{"compound": "amorphous In-Zn-O with In:Zn = 1:5", "system": "O atom (bonded to 1 In and 3 Zn; 3.69 Å from the defect) at interstitial H (charge +1; as a hydroxyl; nearest metals Zn at 2.3 Å, Zn at 2.4 Å, Zn at 2.4 Å, Zn at 2.5 Å and Zn at 2.9 Å)", "method": "HSE06 on r²SCAN geometries", "remark": "such values missed their lab check; a learned potential made the glass; includes a lasting rearrangement of the glass", "C_Q(¹⁷O) [MHz]": 2.99}
{"compound": "InGaZnO4 in a low-density amorphous state at 4.75 g/cm³", "system": "O atom (bonded to 3 In and 1 Ga at 1.97 to 2.31 Å), defect-free, quenched sample 7", "method": "r²SCAN", "remark": "such values missed their lab check; a learned potential made the glass", "C_Q(¹⁷O) [MHz]": 2.15, "EFG asymmetry parameter η": 0.84}
{"compound": "amorphous In-Ga-Zn oxide (In:Ga:Zn = 2:1:2)", "system": "O atom (bonded to 3 In and 1 Zn; 3.00 Å from the defect) at interstitial H (charge +1; as a hydroxyl; nearest metals Ga at 2.3 Å, Zn at 2.5 Å, In at 2.5 Å, Ga at 2.6 Å and Zn at 2.9 Å)", "method": "LAK on r²SCAN geometries", "remark": "such values missed their lab check; a learned potential made the glass", "C_Q(¹⁷O) [MHz]": 1.72}
{"compound": "amorphous In-Ga-Zn-O (In:Ga:Zn = 4:2:3)", "system": "O atom (bonded to 2 In and 2 Zn at 1.96 to 2.21 Å), defect-free, quenched sample 4", "method": "HSE06 on r²SCAN geometries", "remark": "such values missed their lab check; a learned potential made the glass", "C_Q(¹⁷O) [MHz]": 3.04}
{"compound": "amorphous In-Ga-Zn oxide (In:Ga:Zn = 5:1:3)", "system": "O atom (bonded to 4 In; to 3 In without the defect; 3.94 Å from the defect) at an O vacancy (charge 0; the missing O was bonded to 3 In and 1 Zn; nearest metals In at 1.7 Å, In at 1.9 Å, Zn at 2.2 Å, In at 2.7 Å and In at 3.5 Å)", "method": "LAK on r²SCAN geometries", "remark": "such values missed their lab check; a learned potential made the glass", "C_Q(¹⁷O) [MHz]": 2.94}
{"compound": "amorphous In-Ga-Zn-O (In:Ga:Zn = 3:1:2)", "system": "O atom (bonded to 1 In, 1 Ga and 1 Zn; 2.76 Å from the defect) at an O vacancy holding two H (charge 0; as two H on metals; the missing O was bonded to 4 In; nearest metals In at 1.9 Å, In at 2.2 Å, In at 2.4 Å, In at 2.4 Å and Ga at 3.4 Å)", "method": "r²SCAN", "remark": "such values missed their lab check; a learned potential made the glass", "C_Q(¹⁷O) [MHz]": 4.11, "EFG asymmetry parameter η": 0.63}
{"compound": "amorphous In-Ga oxide (In:Ga = 2:1)", "system": "O atom (bonded to 1 In and 2 Ga; 3.52 Å from the defect) at interstitial H (charge +1; as a hydroxyl; nearest metals Ga at 2.5 Å, Ga at 2.6 Å, Ga at 2.6 Å, In at 2.8 Å and In at 2.9 Å)", "method": "LAK on r²SCAN geometries", "remark": "such values missed their lab check; a learned potential made the glass; the sign means little, as η is near 1", "C_Q(¹⁷O) [MHz]": 4.25}
{"compound": "amorphous Ga2O3 (a-Ga2O3)", "system": "O atom (bonded to 3 Ga; 3.29 Å from the defect) at interstitial H (charge -1; as H on metal; nearest metals Ga at 1.5 Å, Ga at 3.0 Å, Ga at 3.1 Å, Ga at 3.1 Å and Ga at 3.2 Å)", "method": "r²SCAN", "remark": "such values missed their lab check; a learned potential made the glass; usually not the lowest form at this charge", "C_Q(¹⁷O) [MHz]": 5.86, "EFG asymmetry parameter η": 0.47}
{"compound": "amorphous Ga-Zn-O with Ga:Zn = 1:2", "system": "O atom (bonded to 1 Ga and 3 Zn; 2.89 Å from the defect) at interstitial H (charge -1; as H on metal; nearest metals Zn at 1.7 Å, Zn at 1.7 Å, Zn at 2.8 Å, Ga at 2.8 Å and Zn at 3.1 Å)", "method": "LAK on r²SCAN geometries", "remark": "such values missed their lab check; a learned potential made the glass; usually not the lowest form at this charge", "C_Q(¹⁷O) [MHz]": 3.23}
{"compound": "amorphous In-Ga-O with In:Ga = 3:1", "system": "O atom (bonded to 3 In and 1 Ga; 3.58 Å from the defect) at interstitial H (charge +1; as a hydroxyl; nearest metals In at 2.8 Å, Ga at 2.9 Å, In at 2.9 Å, In at 3.1 Å and In at 3.1 Å)", "method": "LAK on r²SCAN geometries", "remark": "such values missed their lab check; a learned potential made the glass; includes a lasting rearrangement of the glass", "C_Q(¹⁷O) [MHz]": -2.38}
{"compound": "amorphous In-Ga-Zn oxide (In:Ga:Zn = 4:1:1)", "system": "O atom (bonded to 2 In, 1 Ga and 1 Zn at 1.95 to 2.15 Å), defect-free, quenched sample 4", "method": "LAK on r²SCAN geometries", "remark": "such values missed their lab check; a learned potential made the glass", "C_Q(¹⁷O) [MHz]": 2.01}
{"compound": "amorphous In-Ga-Zn-O (In:Ga:Zn = 2:1:1)", "system": "O atom (bonded to 2 In and 1 Zn; 2.91 Å from the defect) at an O vacancy (charge 0; the missing O was bonded to 2 In and 2 Zn; nearest metals In at 1.3 Å, In at 1.8 Å, Zn at 2.3 Å, Zn at 2.7 Å and Ga at 3.5 Å)", "method": "HSE06 on r²SCAN geometries", "remark": "such values missed their lab check; a learned potential made the glass; includes a lasting rearrangement of the glass", "C_Q(¹⁷O) [MHz]": 3.83}
{"compound": "amorphous In-Zn-O with In:Zn = 1:1", "system": "O atom (bonded to 1 In and 2 Zn; 3.09 Å from the defect) at an O vacancy holding one H (charge +1; as H on metal; the missing O was bonded to 2 In and 1 Zn; nearest metals In at 2.0 Å, Zn at 2.1 Å, In at 2.2 Å, In at 3.1 Å and Zn at 3.7 Å)", "method": "r²SCAN", "remark": "such values missed their lab check; a learned potential made the glass", "C_Q(¹⁷O) [MHz]": 4.26, "EFG asymmetry parameter η": 0.52}
{"compound": "amorphous Ga-Zn-O with Ga:Zn = 1:1", "system": "O atom (bonded to 2 Ga and 1 Zn; 3.27 Å from the defect) at an O vacancy (charge +2; the missing O was bonded to 1 Ga and 3 Zn; nearest metals Zn at 2.0 Å, Zn at 2.3 Å, Zn at 2.5 Å, Ga at 3.2 Å and Ga at 3.2 Å)", "method": "r²SCAN", "remark": "such values missed their lab check; a learned potential made the glass; includes a lasting rearrangement of the glass", "C_Q(¹⁷O) [MHz]": 6.79, "EFG asymmetry parameter η": 0.22}
{"compound": "amorphous In-Ga-Zn-O (In:Ga:Zn = 1:1:2)", "system": "O atom (bonded to 1 In and 3 Zn at 1.95 to 2.11 Å), defect-free, quenched sample 4", "method": "r²SCAN with semicore states", "remark": "such values missed their lab check; a learned potential made the glass", "C_Q(¹⁷O) [MHz]": -2.78}
{"compound": "amorphous Ga-Zn-O with Ga:Zn = 2:1", "system": "O atom (bonded to 2 Ga and 1 Zn at 1.86 to 1.98 Å), defect-free, quenched sample 1", "method": "HSE06 on r²SCAN geometries", "remark": "such values missed their lab check; a learned potential made the glass", "C_Q(¹⁷O) [MHz]": 3.82}